Calculated properties

orthorhombic BaLaNaS3 (No. 63)
functional: DFT (PBEsol)
mean electronic relative permittivity: 5.560
long-wavelength refractive index (mean over directions): 2.358

cubic VRuBi (No. 216)
functional: DFT (r2SCAN)
remark: doubtful
mean electronic relative permittivity: 29.46
mean lattice thermal conductivity at 300 K: 6.589 W/(m K)
mean lattice thermal conductivity at 300 K with a single isotope of each element: 6.612 W/(m K)
long-wavelength refractive index (mean over directions): 5.428

Li3Zr3Pd2PtGa3 (Imm2)
functional: DFT (r2SCAN)
remark: doubtful
mean electronic relative permittivity: 18.29
long-wavelength refractive index (mean over directions): 4.277

triclinic BaCa8AsP5 (No. 1)
functional: DFT (r2SCAN)
mean electronic relative permittivity: 6.360
long-wavelength refractive index (mean over directions): 2.522

monoclinic MgCd3S3Se (No. 8)
functional: DFT (r2SCAN)
mean electronic relative permittivity: 5.173
long-wavelength refractive index (mean over directions): 2.274

LiNbO3-type lithium tantalate
functional: EV93
mean electronic relative permittivity: 4.808
long-wavelength refractive index (mean over directions): 2.193
birefringence (extraordinary less ordinary index): 0.010
experimental value: electronic permittivity = 4.53 (single crystal, along c, 300 K, infrared reflectivity fit), refractive index = 2.18, size of the birefringence = 0.002 (stoichiometric composition)

Ba2Cu2O3 (C2/m)
functional: AK13
mean electronic relative permittivity: 3.863
long-wavelength refractive index (mean over directions): 1.966

tetragonal K2NaAuO (No. 123)
functional: DFT (PBEsol)
remark: doubtful
mean electronic relative permittivity: 5.070
long-wavelength refractive index (mean over directions): 2.252

GaAl4P5 (I-4), +0.5% biaxial strain in the (110) plane
functional: r²SCAN+D3(BJ)
mean electronic relative permittivity: 7.714
long-wavelength refractive index (mean over directions): 2.777

orthorhombic ScIn2N3 (No. 36)
functional: AK13
mean electronic relative permittivity: 6.211
long-wavelength refractive index (mean over directions): 2.492

trigonal Cd2Mg2STe3 (No. 156)
functional: DFT (PBEsol)
remark: doubtful
mean electronic relative permittivity: 6.633
long-wavelength refractive index (mean over directions): 2.575

orthorhombic Sc2In3AlN6 (No. 65)
functional: EV93
mean electronic relative permittivity: 8.607
long-wavelength refractive index (mean over directions): 2.934

tetragonal KHI2 (No. 140)
functional: EV93
mean electronic relative permittivity: 3.323
long-wavelength refractive index (mean over directions): 1.823
birefringence (extraordinary less ordinary index): -0.290

orthorhombic KAgO2 (No. 63)
functional: DFT (r2SCAN)
mean electronic relative permittivity: 3.937
long-wavelength refractive index (mean over directions): 1.984

Cd2Zn5S4Se3 (R3m)
functional: DFT (PBEsol)
remark: doubtful
mean electronic relative permittivity: 6.831
mean lattice thermal conductivity at 300 K: 4.658 W/(m K)
lattice thermal conductivity across the c axis at 300 K: 5.393 W/(m K)
lattice thermal conductivity along the c axis at 300 K: 3.188 W/(m K)
mean lattice thermal conductivity at 300 K with a single isotope of each element: 4.788 W/(m K)
long-wavelength refractive index (mean over directions): 2.614

HgTlInSnI4 (Cm)
functional: DFT (PBEsol)
remark: doubtful
mean electronic relative permittivity: 9.380
long-wavelength refractive index (mean over directions): 3.063

trigonal Rb6OTe2 (No. 164)
functional: DFT (PBEsol)
mean electronic relative permittivity: 4.219
long-wavelength refractive index (mean over directions): 2.054

rhombohedral ZnCd4S2Se3 (No. 160)
functional: r²SCAN+D3(BJ)-ATM
remark: doubtful
mean electronic relative permittivity: 6.186
long-wavelength refractive index (mean over directions): 2.487

Au3TaS4 (P-43m)
functional: DFT (PBEsol)
remark: doubtful
mean electronic relative permittivity: 7.425
long-wavelength refractive index (mean over directions): 2.725

YAgSeS (P3m1), 1 + 1 superlattice
functional: DFT (r2SCAN)
mean electronic relative permittivity: 6.658
long-wavelength refractive index (mean over directions): 2.580
birefringence (extraordinary less ordinary index): -0.007

rhombohedral Co4P4SeS3 (No. 146)
functional: HLE16
remark: doubtful
mean electronic relative permittivity: 25.50
long-wavelength refractive index (mean over directions): 5.050

tetragonal KAgAl2S4 (No. 121)
functional: AK13
mean electronic relative permittivity: 3.794
long-wavelength refractive index (mean over directions): 1.948
birefringence (extraordinary less ordinary index): 0.064

tetragonal potassium niobate (KNbO3) (No. 99), +2% uniaxial strain along [001], other dimensions held
functional: HLE16
mean electronic relative permittivity: 5.268
long-wavelength refractive index (mean over directions): 2.295
birefringence (extraordinary less ordinary index): -0.431
experimental value: unstrained KNbO3 (Amm2): electronic permittivity = 4.69, refractive index = 2.23, size of the birefringence = 0.1478 (single crystal)

LaScV2O8 (I-4m2)
functional: DFT (PBEsol)
mean electronic relative permittivity: 4.726
long-wavelength refractive index (mean over directions): 2.174
birefringence (extraordinary less ordinary index): 0.236